According to PBEsol, a (001) slab of Sn2Au (C2/c) (6.4 Å thick) has a surface energy of 0.65 J/m2.